Simulation summary

Within r²SCAN+rVV10, 1T-PtSe₂ in P-3m1 (600 K) is found to have an upper cut-off frequency enclosing 50% of the integrated spectral thermal conductivity κ(ω) of 73 1/cm and an upper cut-off frequency enclosing 90% of the integrated spectral thermal conductivity κ(ω) of 129 1/cm.

Within DFT-r2SCAN, RbY₃F₁₀ in Fm-3m (300 K) is found to have an upper cut-off frequency enclosing 50% of the integrated spectral thermal conductivity κ(ω) of 55 1/cm and an upper cut-off frequency enclosing 90% of the integrated spectral thermal conductivity κ(ω) of 175 1/cm.

TlErP2Se6 in P21 (at 300 K) was studied in r²SCAN+rVV10, where its upper cut-off frequency enclosing 50% of the integrated spectral thermal conductivity κ(ω) equals 20 1/cm and its upper cut-off frequency enclosing 90% of the integrated spectral thermal conductivity κ(ω) equals 56 1/cm.

Within r²SCAN+U, MnHfSnO6 in P42nm (at 300 K) is found to have an upper cut-off frequency enclosing 50% of the integrated spectral thermal conductivity κ(ω) of 73 1/cm and an upper cut-off frequency enclosing 90% of the integrated spectral thermal conductivity κ(ω) of 198 1/cm.

Within DFT-r2SCAN, SbOF₃ in P2₁2₁2₁ (600 K) is found to have an upper cut-off frequency enclosing 50% of the integrated spectral thermal conductivity κ(ω) of 44 1/cm and an upper cut-off frequency enclosing 90% of the integrated spectral thermal conductivity κ(ω) of 310 1/cm.

beta-SbO2 in C2/c (at 600 K) was studied in DFT-r2SCAN, where its upper cut-off frequency enclosing 50% of the integrated spectral thermal conductivity κ(ω) equals 59 1/cm and its upper cut-off frequency enclosing 90% of the integrated spectral thermal conductivity κ(ω) equals 233 1/cm.

Within DFT-r2SCAN, V₄Co₅As₅ in I-4 (600 K) is found to have an upper cut-off frequency enclosing 50% of the integrated spectral thermal conductivity κ(ω) of 78 1/cm and an upper cut-off frequency enclosing 90% of the integrated spectral thermal conductivity κ(ω) of 167 1/cm.

Within DFT-r2SCAN, InSiP₃ in Pnma (600 K) is found to have an upper cut-off frequency enclosing 50% of the integrated spectral thermal conductivity κ(ω) of 62 1/cm and an upper cut-off frequency enclosing 90% of the integrated spectral thermal conductivity κ(ω) of 212 1/cm.